First-principles data

Compound & Symmetry & Case & Theory & Remark & Result \\
\hline
Li2RuSnO6 & Pnn2 & (100) surface, 9.8 Å film & optPBE-vdW & doubtful: it includes the strain energy of another functional's geometry & surface energy γ 0.82 J m-2 \\
ringwoodite (magnesium orthosilicate) & - & arsenic replacing oxygen (As_{O}), substituted fraction x = 1/16 & r2SCAN+D4 & - & cell spin magnetic moment 1 μ_B; maximum atom-resolved spin moment 0.340 μ_B \\
InAlBP₃ & Imm2 & - & DFT (PBEsol) & - & effective mass of electrons 0.34 m0 \\
Ca₇PbO₄Po₄ & I4̄2m & - & DFT (PBEsol) & - & effective mass of electrons 0.36 m0 \\